Computed values

* BeLuLa3S7 [P6_3]: DFT-r2SCAN rms atomic displacement of lanthanum per Cartesian direction at 298 K 0.098 Å, rms atomic displacement of lutetium per Cartesian direction at 298 K 0.085 Å, rms atomic displacement of beryllium per Cartesian direction at 298 K 0.104 Å, rms atomic displacement of sulfur per Cartesian direction at 298 K 0.095 Å